Simulation summary

According to DFT (PBE), a 2D form of GaTe (gallium(II) telluride) (+0.8% in-plane biaxial strain) (remark: without LO-TO splitting) has a highest phonon wavenumber at q = 0 (without LO–TO splitting) of 273 cm⁻¹. According to MACE-MPA-0 (machine-learned potential), the Ni-In-Sn compound Ni3In3Sn2 in #25 (remark: without LO-TO splitting) has a highest phonon wavenumber at q = 0 (without LO–TO splitting) of 275 cm⁻¹.